HSE06 on r2SCAN geometries run on a-InGaZnO4 model prepared by cooling at 3 K/ps, H atom (neighbours In at 1.92 Å (which has 5 O), In at 1.99 Å (5 O); nearest O at 2.61 and 2.62 Å) at an O vacancy holding two H (charge +2; as one H on metal and a hydroxyl; the missing O was bonded to 3 In and 1 Zn; nearest metals In at 2.1 Å, In at 2.1 Å, In at 2.6 Å, Zn at 2.7 Å and Ga at 3.2 Å) (remark: such values missed their lab check, which had only other elements; a learned potential made the glass) finished: quadrupolar coupling C_Q(²H) = 0.058 MHz, electric-field-gradient (EFG) asymmetry η = 0.10
LAK on r2SCAN geometries run on amorphous Ga2O3 (a-Ga2O3), H atom (neighbours Ga at 1.56 Å (which has 3 O), Ga at 1.92 Å (4 O); nearest O at 2.20 and 2.56 Å) at an O vacancy holding two H (charge +2; as one H on metal and a hydroxyl; the missing O was bonded to 4 Ga; nearest metals Ga at 1.8 Å, Ga at 2.1 Å, Ga at 2.2 Å, Ga at 2.4 Å and Ga at 3.3 Å) (remark: such values missed their lab check, which had only other elements; a learned potential made the glass) finished: quadrupolar coupling C_Q(²H) = 0.086 MHz, electric-field-gradient (EFG) asymmetry η = 0.33